DFT results

When rhombohedral PdPbF6 (space group R-3m) is calculated with N12, the calculated min. direct gap is 1.815 eV.